DFT results

crystal & symmetry & functional & volume [Å³ per atom] \\
\hline
SrCaNi3 & P-3m1 & r2SCAN+rVV10 & 23 \\
Sc$_2$Hf$_4$ZrNbN$_8$ & #123 & DFT (r2SCAN) & 11 \\
LaMoS$_3$ & #148 & DFT (r2SCAN) & 28 \\
CuVO$_4$ & #15 & r2SCANh & 12 \\